With r2SCAN, we obtain for ordered Hf$_{0.5}$Ti$_{0.5}$VZn$_6$ in No. 139 an E$_{form}$ of -0.14 eV/atom.
With RPBE, we obtain for BaNbO3 in R-3m a mean density of states in a window of roughly ±0.4 eV centred on E$_F$ of 0.261 states/eV per atom.